Simulation summary

beta-PaH₃ / DFT (r2SCAN) / nearest neighbours (H–H): 2.07 Å / nearest neighbours (Pa–H): 2.28 Å
CaRuB (space group #129) / r2SCAN+rVV10 / nearest neighbours (Ru–B): 2.09 Å / nearest neighbours (Ca–B): 2.93 Å